According to B3LYP-D4/C-PCM with no outer waters, [NbOF3(OH)2]²⁻(aq) (octahedral coordination, spin singlet) has a minimum bond length r_min(Nb–F) of 2.009 angstrom, a max. Nb-F bond distance of 2.119 angstrom, a Nb–O_oxo distance of 1.766 angstrom and a Nb–OOH distance of 2.004 angstrom.